First-principles data

As2Hf3PRu3 in P-62m, spin-orbit: if heavy | Eliashberg theory (on r²SCAN's linear response, with PBEsol's spin-orbit correction) | coherence length without defects in r2SCAN, with any correction for spin-orbit coupling 6 nm | spread of the superconducting gap over the Fermi surface in r2SCAN, with any correction for spin-orbit coupling 35 % | product of λ and the phonons' mean square energy in r2SCAN, with any correction for spin-orbit coupling 352 meV²
NaCl-type AsSn, spin-orbit: if heavy | Eliashberg theory (on r²SCAN's linear response, with PBEsol's spin-orbit correction) | coherence length without defects in r2SCAN, with any correction for spin-orbit coupling 750 nm | product of λ and the phonons' mean square energy in r2SCAN, with any correction for spin-orbit coupling 116 meV²
C5Nb2TiW2 in R-3m, spin-orbit: if heavy | Eliashberg theory (on r²SCAN's linear response, with PBEsol's spin-orbit correction) | coherence length without defects in r2SCAN, with any correction for spin-orbit coupling 40 nm | spread of the superconducting gap over the Fermi surface in r2SCAN, with any correction for spin-orbit coupling 84 % | product of λ and the phonons' mean square energy in r2SCAN, with any correction for spin-orbit coupling 1160 meV²
B3W4 in C2/m | Eliashberg theory (on r²SCAN's linear response, with PBEsol's spin-orbit correction) | coherence length without defects in r2SCAN, with any correction for spin-orbit coupling 57 nm | product of λ and the phonons' mean square energy in r2SCAN, with any correction for spin-orbit coupling 759 meV² | logarithmic mean energy of the phonons that couple in r2SCAN, with any correction for spin-orbit coupling 18.1 meV
NbTe2Ti5 in P-4m2, spin-orbit: if heavy | Eliashberg theory (on r²SCAN's linear response, with PBEsol's spin-orbit correction) | coherence length without defects in r2SCAN, with any correction for spin-orbit coupling 20 nm | spread of the superconducting gap over the Fermi surface in r2SCAN, with any correction for spin-orbit coupling 27 % | product of λ and the phonons' mean square energy in r2SCAN, with any correction for spin-orbit coupling 369 meV²
C4Nb3Ta in Pm-3m, spin-orbit: if heavy | Eliashberg theory (on r²SCAN's linear response, with PBEsol's spin-orbit correction) | coherence length without defects in r2SCAN, with any correction for spin-orbit coupling 36 nm | spread of the superconducting gap over the Fermi surface in r2SCAN, with any correction for spin-orbit coupling 26 % | product of λ and the phonons' mean square energy in r2SCAN, with any correction for spin-orbit coupling 1329 meV²
HfN2Y in R-3m, spin-orbit: if heavy | Eliashberg theory (on r²SCAN's linear response, with PBEsol's spin-orbit correction) | coherence length without defects in r2SCAN, with any correction for spin-orbit coupling 719 nm | product of λ and the phonons' mean square energy in r2SCAN, with any correction for spin-orbit coupling 864 meV²
Pb2Tl in P-3m1, spin-orbit: if heavy | Eliashberg theory (on r²SCAN's linear response, with PBEsol's spin-orbit correction) | coherence length without defects in r2SCAN, with any correction for spin-orbit coupling 45 nm | spread of the superconducting gap over the Fermi surface in r2SCAN, with any correction for spin-orbit coupling 28 % | product of λ and the phonons' mean square energy in r2SCAN, with any correction for spin-orbit coupling 46 meV²
Nb3W in Immm | Eliashberg theory (on r²SCAN's linear response, with PBEsol's spin-orbit correction) | coherence length without defects in r2SCAN, with any correction for spin-orbit coupling 82 nm | product of λ and the phonons' mean square energy in r2SCAN, with any correction for spin-orbit coupling 259 meV² | logarithmic mean energy of the phonons that couple in r2SCAN, with any correction for spin-orbit coupling 14.8 meV
KPPtSi2 in I4mm, spin-orbit: if heavy | Eliashberg theory (on r²SCAN's linear response, with PBEsol's spin-orbit correction) | coherence length without defects in r2SCAN, with any correction for spin-orbit coupling 50 nm | spread of the superconducting gap over the Fermi surface in r2SCAN, with any correction for spin-orbit coupling 30 % | product of λ and the phonons' mean square energy in r2SCAN, with any correction for spin-orbit coupling 423 meV²
Cu3S2Te in Imm2, spin-orbit: if heavy | Eliashberg theory (on r²SCAN's linear response, with PBEsol's spin-orbit correction) | coherence length without defects in r2SCAN, with any correction for spin-orbit coupling 157 nm | spread of the superconducting gap over the Fermi surface in r2SCAN, with any correction for spin-orbit coupling 29 % | product of λ and the phonons' mean square energy in r2SCAN, with any correction for spin-orbit coupling 197 meV²
Au2InSb in P-6m2, spin-orbit: if heavy | Eliashberg theory (on r²SCAN's linear response, with PBEsol's spin-orbit correction) | coherence length without defects in r2SCAN, with any correction for spin-orbit coupling 1260 nm | product of λ and the phonons' mean square energy in r2SCAN, with any correction for spin-orbit coupling 43 meV²
C2NbTa in R-3m | Eliashberg theory (on r²SCAN's linear response, with PBEsol's spin-orbit correction) | coherence length without defects in r2SCAN, with any correction for spin-orbit coupling 44 nm | product of λ and the phonons' mean square energy in r2SCAN, with any correction for spin-orbit coupling 1264 meV² | logarithmic mean energy of the phonons that couple in r2SCAN, with any correction for spin-orbit coupling 22.9 meV
Hf3Si in Pm-3n, spin-orbit: if heavy | Eliashberg theory (on r²SCAN's linear response, with PBEsol's spin-orbit correction) | coherence length without defects in r2SCAN, with any correction for spin-orbit coupling 24 nm | spread of the superconducting gap over the Fermi surface in r2SCAN, with any correction for spin-orbit coupling 38 % | product of λ and the phonons' mean square energy in r2SCAN, with any correction for spin-orbit coupling 207 meV²
AuBe3Pd2 in P-3m1, spin-orbit: if heavy | Eliashberg theory (on r²SCAN's linear response, with PBEsol's spin-orbit correction) | coherence length without defects in r2SCAN, with any correction for spin-orbit coupling 348 nm | spread of the superconducting gap over the Fermi surface in r2SCAN, with any correction for spin-orbit coupling 32 % | product of λ and the phonons' mean square energy in r2SCAN, with any correction for spin-orbit coupling 346 meV²